Simulation summary

1. InGaZnO4 (amorphous, low density, 5.53 g/cm³), Ga atom (bonded to 5 O; 2.44 Å from the defect) at interstitial H (charge +1; as a hydroxyl; nearest metals Zn at 2.4 Å, Zn at 2.4 Å, Zn at 2.4 Å, Ga at 2.4 Å and In at 2.7 Å): HSE06 on r2SCAN geometries (remark: such values missed their lab check; a learned potential made the glass) ⁷¹Ga C_Q 19.3 MHz